{"formula": "Al3NO3", "sg": "R-3m", "xc": "DFT (PBEsol)", "volume [Å³/atom]": 9}
{"formula": "In₃AlSbP₃", "sg": "Pmm2", "case": "keeping the In₃AlAsP₃ lattice", "xc": "MACE-MPA-0 (machine-learned potential)", "lowest optical phonon at the zone centre (negative if imaginary) [cm⁻¹]": 58.47}
{"formula": "Mg₂Cd₂ZnTe₅", "sg": "R3m", "case": "[0001]–[11̄00] shear strain: +1.12%", "xc": "PET-OMat-S (machine-learned potential)", "energy relative to the unstrained cell [meV/atom]": 0.110, "shear stress [GPa]": 0.109}
{"formula": "Cd₂Ag₃", "sg": "Immm", "case": "-4.5% [001] uniaxial strain", "xc": "PET-OMat-S (machine-learned potential)", "lowest optical phonon at the zone centre (negative if imaginary) [cm⁻¹]": 35.90}
{"formula": "NaMgAt₃", "sg": "P6₃/mmc", "case": "P = 3 GPa", "xc": "GAM", "lowest optical phonon at the zone centre (negative if imaginary) [cm⁻¹]": -78.06}
{"formula": "NbCoNiAl", "sg": "F4̄3m", "case": "-1% [111] uniaxial strain", "xc": "DFT (PBEsol)", "net magnetic moment [μB/atom]": 0.2}
{"formula": "LaCo₂B₂", "sg": "I4/mmm", "case": "(001) biaxial strain, ε = -1%", "xc": "HSE06 hybrid DFT", "volume [Å³/atom]": 13}
{"formula": "SrZrCu₂", "sg": "P4/mmm", "xc": "HSE06 hybrid DFT", "calculated band gap [eV]": 0.0}